Within MS2, IrCoGe [P4/nmm, No. 129] (remark: doubtful: the cells may be in different spin or electronic states, so their differences needn't come from the stated change) is found to have a net moment of 0.62 μB/atom.
Within v2-sregTM, Ti₂Fe₃Pt₃ [Pmmm, No. 47] (remark: doubtful) is found to have a density of states within about 0.4 eV of the Fermi level of 0.631 states/eV per atom, a spin polarisation near the Fermi level of -67.94 % and a largest spin moment on one atom of 2.513 μB.